Calculated properties

Calculations on the reaction Hf(CH3NCH2)(N(CH3)2)3* → Hf(N(CH3)2)3* + CH3NCH2* on Si-terminated HfSi(210) (axes b < c < a) with harmonic transition-state theory on optB88-vdW//rev-vdW-DF2 (remark: the same calculation in rev-vdW-DF2 missed its lab check on barriers) yield a log10 of the forward rate constant in s⁻¹ (200 °C) of 5.6, a log10 of the forward rate constant in s⁻¹ (300 °C) of 7.0, a log10 of the forward rate constant in s⁻¹ (400 °C) of 8.0 and a log10 of the backward rate constant in s⁻¹ (300 °C, per site at unit coverages) of 5.6. With r2SCAN, we obtain for C on As's site in Al8SbAs7 (F-43m) (an ordered alloy, on the 24g site with 4 Al neighbours at a mean 2.47 Å) a distance from the C atom to its nearest neighbour, Al (charge -1) of 2.02 Å and a displacement of the C atom from the lattice site (charge -1) of 0.00 Å. With HISS, we obtain for extra O atom at an interstitial site near the amorphous Al2O3/amorphous In3GaZn2O8 interface (1.3 Å into the amorphous Al2O3 from interface 1, bonded to 2 O at charge +2, bonded to 3 Al at charge -2) (remark: one site in one model; includes a wider rearrangement of the stack; the defect moves or rebonds away from this site; not converged with the cell's size; its depth differs with its charge; the same calculation in HSE06 missed its lab check) a transition level above valence band of amorphous In3GaZn2O8 (0/-2) of 2.34 eV. With ωB97X-D3(BJ), we obtain for the gas-phase oxidative-addition TS for RhCl3 + H2S → RhH(SH)Cl3 (triplet path) a magnitude of the imaginary frequency of 768 cm-1, a Cl-S distance (additional bond between the two reactants) of 4.42 Å, a Cl-S Mayer bond order (additional bond between the two reactants) of 0.15, a total Hirshfeld charge on the first reactant's atoms of -0.19 e and a net spin population on the first reactant's atoms of 1.52. With r²SCAN+rVV10 on r²SCAN geometries, we obtain for the recoil ejection of TiH from the surface of clean TiN(100) surface after addition of 11.2 H/nm² (kick along the outward normal to the group TiH as a whole, which has 4 Ti-N and 1 Ti-H bonds to the surface and whose Ti lies 2.67 Å below the highest atom, 0.71 nm² cell at 0 K) (remark: not checked against measurements) a frozen-atom removal energy (to take neutral TiH far away with every atom frozen) of 8.28 eV. Calculations on antipolar orthorhombic (Pbca) HfO2 with Sc on 6.25% of the cation sites and compensating vacancies on 1.56% of the O sites (clamped to the polar phase's (111) plane at -2% biaxial strain, in its own lowest orientation, one quasi-random Hf30Sc2O63 cell) with r2SCAN (remark: not checked against measurements) yield an energy relative to the polar Pca21 film of -21.6 meV per formula unit. Calculations on the band of the symmetric Ge-Cl stretch of Cl bonded to Ge (mixed with the Ge-Si stretch of Si bonded to Ge and three Si; motion of the slab's own bonds; one mode per cell) at the reacting site after the step GeCl4(g) → GeCl3* + Cl* (at two bonded surface atoms (bare Si and bare Si)) on H/Si(110) (H-capped everywhere but the reacting site) (1.3 nm² cell) with rev-vdW-DF2 (remark: the product may have lower forms) yield a mean length of the stretching bonds of 2.182 Å. Calculations on the reaction Te(C2H5)2(g) → TeC2H5* + C2H5* (dissociative adsorption) at the two atoms of one dimer (bare As and bare As) on clean GaAs(001)-c(4×4)β (the dimer is the middle one of its block, 1.28 nm² cell) with RPBE//r²SCAN+rVV10 (remark: r2SCAN+rVV10 missed its lab check on barriers) yield an activation barrier (from the adsorbed state) of 1.85 eV, a transition-state energy (relative to the separated reactants) of 2.00 eV, a reverse barrier of 1.27 eV and an overall barrier (largest rise from any state to a later one) of 2.00 eV. With DD-r²SCAN, we obtain for Si on Hf's site next to Si on Hf's site in monoclinic HfO2 (P21/c) (net spin 1 μB at charge +1 and 0 μB at charge 0) (remark: from an extrapolated curve; such values missed their lab check) a relaxation energy (charge +1, from the geometry of charge 0) of 1.36 eV and a Huang Rhys factor (charge +1, from the geometry of charge 0) of 42. Calculations on a surface C atom (bonded to 3 Si, and to Hf of the adsorbate; level with the adsorbate-free surface's top heavy atom) beside intact adsorbed HfCl4 on bare (11-20) face of 4H-SiC (coverage 0.93 per nm²) with r²SCAN on r²SCAN+rVV10 geometries yield a Bader charge of C (ground state) of -2.56 e and a Bader charge of C (with the core hole, counting its charge) of -2.27 e. With DD-PBE0 on r²SCAN+rVV10 geometries, we obtain for Gd/F co-substituted anatase TiO2 with 1 Gd on the Ti sublattice and 1 F on the O sublattice per 16 f.u. (lowest arrangement found, stress-free, space group Pm) (remark: not checked against measurements; functionals give different space groups; 4f levels left out) a theoretical band gap of 3.60 eV. Calculations on MoBr4 adsorbed on the Cl-precovered (8.1 nm⁻²), Si-terminated (112) surface of tetragonal MoSi2 (1.24 nm² cell) with optB88-vdW//rev-vdW-DF2 (remark: the layer has a lower arrangement that the search missed; may include a further rebuilding of the surface; a rough estimate, and no saddle) yield an energy to press the molecule through the layer, relative to the gas of 0.40 eV. Calculations on a Ga atom (bonded to 4 O; 3.43 Å from the defect) at interstitial H (charge +1; as a hydroxyl; nearest metals Ga at 2.4 Å, Ga at 2.7 Å, Ga at 2.7 Å, Ga at 3.4 Å and In at 3.5 Å) in non-crystalline In–Ga–Zn oxide with [In]:[Ga]:[Zn] = 2:3:1 with r2SCAN (remark: not checked against measurements; a learned potential made the glass; without the cell's charged background, about 0.2 eV higher per unit of positive charge; with the core hole its sign may differ) yield an initial-state Ga 1s binding-energy shift (relative to its element's mean in the defect-free film) of -0.34 eV and an initial-state Ga 1s binding-energy shift (relative to the same atom without the defect) of -0.01 eV. With ωB97M-V//r²SCAN+rVV10, we obtain for Mo(CO)6 adsorbate on a bare hexagonal La2O3(0001) slab (coverage 0.83 per nm², intact) (remark: not checked against measurements; a bond of the surface opens) an adsorption energy (negative if bound) of -0.94 eV. With r²SCAN+rVV10, we obtain for the band of the O-H stretch of hydrogen-bonded OH bonded to three Al (the lower in wavenumber of 2 such; one mode per cell) at the reacting site after the step O-H* + HfCl4 → O-HfCl3* + HCl on hydroxylated α-Al2O3(1-102) surface with 4.1 terminal and 4.1 bridging OH groups per nm² (1.2 nm² cell) (remark: not checked against measurements; the product may have lower forms) an infrared intensity (per cell, field normal to the surface) of 120 km/mol. With HSE06-D3(BJ)//r²SCAN+rVV10, we obtain for the etch step (*Ge)GeH2F + H2O(g) → *GeH + GeH2F(OH)(g) (H2O breaking the last Ge-Ge back bond) on Ge(111):H (1 H per top Ge) (1.25 nm² cell) (remark: its k-points omit Γ, so the gap may be too wide) a lowest unoccupied level of the slab (after the step, with any gaseous product gone, relative to vacuum) of -3.06 eV. With rev-vdW-DF2, we obtain for the reaction SiH3Cl* → SiH3* + Cl* on Si-terminated NbSi2(10-12) precovered with 6.5 Br per nm² (1.53 nm² cell) (remark: not checked against measurements; the surface itself rearranges) a reaction energy (each species adsorbed separately) of 0.06 eV. Calculations on indium on the hafnium site near the interface of a-HfO2 on a-In3GaZn2O8 (0.0 Å into the amorphous In3GaZn2O8 from interface 1, at a site bonded to 6 O) with r2SCAN (remark: one site in one model; involves a charge at which the stack's own anions bond to each other; the same calculation in HSE06 missed its lab check) yield an effective correlation energy U (charge 0) of -0.47 eV. With PBEsol, we obtain for Co_5 on clean monoclinic WO3(001) (lowest form found, unreacted with the surface) (remark: the same calculation in r2SCAN+rVV10 missed its lab check; may include a change of the surface itself; an atom lies within the surface; includes the cost of raising sunken adatoms to the surface) a binding energy per atom against isolated adatoms (positive if bound) of -0.04 eV and an energy to detach one atom as an isolated adatom of 0.19 eV. With r²SCAN on HSE06 geometries, we obtain for a Si dopant on an Al site next to a Ti dopant on an Al site in AlN (aluminum nitride) (charge -1, spin 3/2, about C1 symmetry, nucleus: N with 4 Al at 1.85 to 1.91 Å, 3.51 Å from the atom with the most spin) a quadrupole coupling eQVzz/h of ¹⁴N of -0.16 MHz and a net spin on the atom (in its Voronoi cell) of 0.083 electrons. Calculations on a single Mo adatom on Ti(0001) under 3% of biaxial tension with r²SCAN+rVV10 (remark: this method missed its lab check on metal adatoms; functionals disagree on its spin) yield an adsorption energy from the free atom (negative if bound) of -3.946 eV. With r²SCAN-D4/SMD//B3LYP-D4, we obtain for the aqueous cleavage of the Si-O bond of Si(OH)2-O in the ring Si(OH)2O(SiH2O)3 (a cluster model of SiO2) by HO2⁻ (keeping its O-O bond) (3 further explicit waters, etchant at 1 mol/L, associative path) (remark: this method missed its lab check; the change with temperature is unreliable) a log10 of the Eyring rate per bond in s⁻¹ (80 °C, 1 mol/L of etchant) of 3.9. With rev-vdW-DF2, we obtain for the band of the symmetric Si-Cl stretch of Cl bonded to Si (mixed with the skeletal bend at Si bonded to Cl, two O and Si; one mode per cell) at the reacting site after the step O-H* + O-Si(SiCl3)Cl2* → (O)2Si(SiCl3)Cl* + HCl (earlier: Si2Cl6 binds at O-H and loses Cl as HCl; SiCl3 = trichlorosilyl) on amorphous InGaZnO4 with 6.9 OH/nm² (1.2 nm² cell) (remark: one small patch, and a learned potential made the glass; the product may have lower forms) a mean length of the stretching bonds of 2.063 Å. With r2SCAN, we obtain for an In atom (with a share of the trapped electrons; neighbours O at 2.10, 2.10 and 2.19 Å; nearest metal In at 3.02 Å; 1.81 Å from the defect) at an O vacancy (charge 0; the missing O was bonded to 2 In and 2 Zn; nearest metals In at 1.8 Å, In at 1.9 Å, Zn at 2.0 Å, Zn at 2.6 Å and Ga at 3.7 Å) in non-crystalline In–Ga–Zn oxide with [In]:[Ga]:[Zn] = 5:1:6 (remark: such values missed their lab check, which had only other elements; a learned potential made the glass) a quadrupole coupling C_Q of ¹¹⁵In of -279 MHz and a field-gradient asymmetry η of 0.45. Calculations on an isolated slab with 6 metal-atom layers built from bulk ferroelectric Pca21 Hf0.5Zr0.5O2 in the (010) orientation (polar axis c, Hf and Zr in alternate planes, with 1 × (O replaced by NH) on each face per 27 Å² cell) with LDA on r²SCAN+rVV10 geometries (remark: not checked against measurements; the bare film is only metastable) yield an energy change from the bare film (per O replaced by NH, taking up NH3 and giving off H2O, negative if favorable) of 1.372 eV. With r²SCAN+rVV10, we obtain for the reaction Si-O + HBr → Si-Br + H-O of one molecule with one Si-O bond in SiOCN (amorphous, 11 at% H, model formula Si40O40N18C10H14) (at one 1.63 Å bond picked for a low transition state, with the attacked Si bonded to 4 O, and the leaving O to 2 Si at an angle of 156° to the bond) (remark: not checked against measurements; the glass is a bond-switching model) an energy of the molecule beside the bond before it reacts (relative to the free gas and the empty glass) of -0.60 eV. Calculations on a Zr atom (in C9H17N2O3Zr; bonded to 2 N and 5 C, and to 2 O of the surface) of the adsorbed product of the step O-Zr(C5H5)(NMe2)2* + O3 → O-Zr(C5H5)(NMe2)(NMeCH2-OOOH)* (earlier: ZrCp(NMe2)3 binds at O-H and loses NMe2 as HNMe2) on hydroxylated m-ZrO2(-111) at a bridging OH coverage of 4.5 nm⁻² (coverage 0.75 per nm²) with r²SCAN ΔSCF on r²SCAN+rVV10 geometries (remark: its lab check passed, but had no case like this; its calibration, in a metal, may not carry over; the product may have lower forms; less sure for a transition metal in a compound) yield a core-level Zr 3d5/2 binding energy (from the vacuum level of the adsorbate-free surface, calibrated to one measured line) of 185.74 eV. Calculations on inward hopping of Cl atoms at the CoSi2(110) surface with Co/Si termination (1.2 Cl atoms/nm², from its most stable site up to 2.15 Å deep to that 2.15 to 4.3 Å deep) with RPBE on rescaled rev-vdW-DF2 geometries (remark: not checked against measurements; metastable, as a structure with a displaced host atom lies over 1 eV lower; a lower route may have been missed; the saddle leads to a state with a displaced host atom; not the effective barrier, as the route passes a lower minimum that would trap the atom) yield an energy of the saddle point relative to the starting site (without zero-point energy) of -0.01 eV. With r²SCAN-D4//ωB97X-D3(BJ), we obtain for the initial complex formed between Hf(CH3O)Cl3 and CH3OH in the gas phase before protolytic cleavage to Hf(CH3O)2Cl2 and HCl (singlet) (remark: not checked against measurements) an enthalpy at 298 K relative to the separated reactants of -79.5 kJ/mol. With ωB97M-V//r²SCAN+rVV10, we obtain for the reaction Cd* + F* + HI(g) → CdI* + HF(g) at a top Cd atom (originally bonded to 7 F) on CdF2 (111) surface (1.50 nm² cell) (remark: not checked against measurements) a reaction energy of the ligand's uptake of -1.19 eV. Calculations on the gas-phase dissociative ionization e⁻ + TiPh(OMe)3 → Ti(OMe)3⁺ + Ph + 2 e⁻ with B2GP-PLYP-D3(BJ)//ωB97X-D3(BJ) (remark: not checked against measurements) yield a thermochemical threshold energy at 0 K of 9.48 eV. With a collision-limit estimate on CCSD(T)//PBE0-D3(BJ), we obtain for the gas-phase reaction Cr(CO)5(NMe3) → Cr(CO)4(NMe3) + CO (remark: not checked against measurements; the program warned about an electronic state) a log10 of an upper bound on the high-pressure rate constant in s⁻¹ (200 °C) of 2.5, a log10 of an upper bound on the high-pressure rate constant in s⁻¹ (300 °C) of 5.2 and a log10 of an upper bound on the high-pressure rate constant in s⁻¹ (400 °C) of 7.0.